DFT results

PET-MAD-S 1.6+D3(BJ) (machine-learned potential) gives skippenite (Bi₂Se₂Te) (space group R3̄m) (uniaxially strained by -0.8% along [112̄0]) an energy relative to the unstrained cell of 0.284 meV/atom and a uniaxial stress, positive in tension of -0.395 GPa.
MACE-MPA-0 (machine-learned potential) predicts that AlB₂P₂As (space group P3m1) (+1% (101̄0) biaxial strain) has an energy relative to the unstrained cell of 1.256 meV/atom and a mean in-plane stress, positive in tension of 1.364 GPa.
rev-vdW-DF2 predicts that PbZnO₂ (space group P4mm) (uniaxially strained by +2.4% along [110]) has an energy relative to the unstrained cell of 4.851 meV/atom and a uniaxial stress, positive in tension of 4.016 GPa.
PET-MAD-S 1.6 (machine-learned potential) gives AlB₂N₃ (space group P6₃mc) (-0.5% (0001) biaxial strain) an energy relative to the unstrained cell of 0.841 meV/atom and a mean in-plane stress, positive in tension of -3.674 GPa.
bond-order (force field) gives Cd₅Se₂Te₃ (space group R3m) ([11̄00]–[112̄0] shear strain: +3.38%) an energy relative to the unstrained cell of 1.961 meV/atom and a shear stress of 0.592 GPa.
SevenNet-l3i5 (machine-learned potential) predicts that titanium orthosilicate (space group P2) (uniaxially strained by +1.5% along [001]) has an energy relative to the unstrained cell of 0.809 meV/atom and a uniaxial stress, positive in tension of 1.043 GPa.
PET-OMat-S (machine-learned potential) predicts that V₂TaNbO₈ (space group Imm2) (uniaxially strained by -2.4% along [010]) has an energy relative to the unstrained cell of 8.076 meV/atom and a uniaxial stress, positive in tension of -9.314 GPa.
MACE-MPA-0 (machine-learned potential) gives Hf₅N₅O₂ (space group C2/m) (-1.5% uniaxial deformation along [010], cell otherwise fixed) an energy relative to the unstrained cell of 4.002 meV/atom and a uniaxial stress, positive in tension of -7.519 GPa.